Computed values

1. gallium nitride, H interstitial paired with a Sn dopant on a Ga site, charge +1, spin 1/2, about Cs symmetry, nucleus: Ga with 4 N at 1.93 to 1.95 Å, 3.27 Å from the atom with the most spin, mean of 2 alike: r2SCAN on HSE06 geometries (remark: this charge is never the stable one; the isotropic part lacks core polarization; in a test radical the isotropic part was over 25% off the all-electron value) A_iso(⁶⁹Ga) 34.9 MHz, dipolar hyperfine coupling T(⁶⁹Ga) (A∥ = A_iso + 2T) 3.19 MHz